TiCu5 in F-43m / r2SCAN+SOC / theoretical band gap: 0.00 eV
Rh2ZrSc in Fm-3m / r2SCAN / theoretical band gap: 0.00 eV
ordered NbNiSi0.5Ge0.5 in Imma / HSE06 / theoretical band gap: 0.00 eV
AlPO3Se in P1 / PBEsol / theoretical band gap: 3.61 eV